- amorphous InGaZnO4 with a low mass density of 5.53 g cm⁻³, Ga atom (bonded to 4 O; 2.61 Å from the defect) at an O vacancy (charge +2; the missing O was bonded to 1 In, 1 Ga and 1 Zn; nearest metals Ga at 2.0 Å, Zn at 2.1 Å, In at 2.3 Å, Ga at 2.6 Å and Ga at 3.3 Å): r2SCAN (remark: not checked against measurements; a learned potential made the glass; includes a lasting rearrangement of the glass; without the cell's charged background, about 0.2 eV higher per unit of positive charge; with the core hole its sign may differ) ΔEB(Ga 1s, initial state) with respect to the pristine-film Ga average 0.32 eV, initial-state Ga 1s core-level binding energy shift relative to the same atom in the defect-free structure -0.15 eV